First-principles data

Crystal & Space group & Functional & Result \\
\hline
PdPtZnAl & F$\bar{4}$3m & r2SCAN & volume per atom 14.1 Å³/atom \\
Ni$_{3}$Cu$_{2}$Si$_{2}$ & R$\bar{3}$m & r2SCAN & shortest Ni–Si bond length 2.23 Å; shortest Ni–Cu bond length 2.48 Å \\
Rb2ZnP2Se6 & P-1 & r²SCAN+rVV10 shifted to the HSE06 gap & direct-transition absorption onset at α = 1 × 10⁴ cm⁻¹ 2.97 eV; theoretical onset–gap separation (E$_{onset}$ − E$_{gap}$) 0.14 eV; direct-transition absorption onset at α = 10 × 10⁴ cm⁻¹ 3.47 eV; 589 nm absorption coefficient due to k-conserving transitions 0.00 per μm; ideal solar cell efficiency η (thickness L = 0.5 μm, direct absorption) 5.0 % \\
Zr$_{4}$PtCu & Cmmm & r2SCAN & volume per atom 19.8 Å³/atom \\